Within r2SCAN meta-GGA, RuCoNi (C2/m) (+3% uniaxial strain along [010]) is found to have a density of states within about 0.2 eV of the Fermi level of 1.096 states/eV per atom, a spin polarisation near the Fermi level of -35.41 % and a largest spin moment on one atom of 1.988 μB.
Within DFT (PBEsol), Ga6N5P (Cm) (+3% uniaxial strain along [010]) is found to have a lattice constant a of 17.00 Å, a lattice constant b of 3.378 Å, a lattice constant c of 5.347 Å, a density of 5.617 g/cm³, a mean distance to the nearest neighbour of 1.981 Å and a shortest distance from P to its first shell of neighbours of 2.224 Å.
Within MACE-MPA-0 (machine-learned potential), Fe3Co2Ni (P4/mmm) (+3.6% shear strain between [100] and [001]) is found to have an energy relative to the unstrained cell of 6.275 meV/atom and a shear stress of 4.765 GPa.
CdHgSnS4 (I-4) was studied in DFT (PBEsol), where its calculated smallest direct gap equals 0.903 eV.
Within DFT (PBEsol), ScGaB2N4 (P-42m) (-0.8% uniaxial strain along [110]) is found to have a lattice constant a of 3.984 Å, a lattice constant c of 4.468 Å, a density of 4.502 g/cm³, a mean distance to the nearest neighbour of 1.724 Å, a shortest distance from N to its first shell of neighbours of 1.636 Å and a longest distance from N to its first shell of neighbours of 1.648 Å.
Within SevenNet-l3i5 (machine-learned potential), hafnium indium carbide MAX phase is found to have a formation energy of -0.75 eV per atom.
Pb2HfZrO6 (P4/mmm) was studied in DFT (PBE) (remark: doubtful), where its electron effective mass equals 0.27 electron masses.
Within revTPSS, copper monoselenide (Fm-3m) is found to have a density of states within about 0.2 eV of the Fermi level of 0.502 states/eV per atom, a mean Fermi velocity of 8.422 10⁵ m/s and an energy relative to the P63/mmc structure of -37.32 meV/atom.